| crystal | space group | system | functional | conduction band minimum below the vacuum level [eV] |
|---|---|---|---|---|
| LiSbO3 | R-3c | (11-20) surface, 10.4 Å film | DFT (PBEsol) | 6.20 |